At the PBEsol level, B substituting for C (next to 3 Cr and 3 Hf) in Hf3CrAl2C2 [P3m1] (1 in 8) shows a substitution energy E$_{sub}$ of 0.47 eV.